First-principles data

Q: What does DD-RSH-CAM give for an O vacancy defect in O6SbScTi (space group P-31c, no. 163) (remark: further charges may be stable)?
A: The (+2/0) charge transition level above the VBM is 3.38 eV and the (+2/0) charge transition level below the CBM is 2.40 eV.

Task: estimate the r2SCAN+rVV10 with HSE06 band edges result for a Sb-for-Se substitution in BaSe2 (space group C2/c, no. 15).
Answer: (+1/-1) charge transition level above the VBM 0.73 eV and (+1/-1) charge transition level below the CBM 0.91 eV